Crystal & Case & Method & Remark & A$_{iso}$(⁶⁹Ga) [MHz] & Ga-69 dipolar hyperfine constant A$_{dip}$ (A∥ = A$_{iso}$ + 2A_dip) [MHz] \\
\hline
hexagonal GaN & arsenic substitutional on nitrogen paired with a manganese substitutional on gallium, charge +2, spin 1, about C3v symmetry, nucleus: Ga with 4 N at 1.93 to 2.03 Å, 3.26 Å from the atom with the most spin, mean of 6 alike & r2SCAN on HSE06 geometries & the isotropic part lacks core polarization; in a test radical the isotropic part was over 25% off the all-electron value & 26.5 & 1.15 \\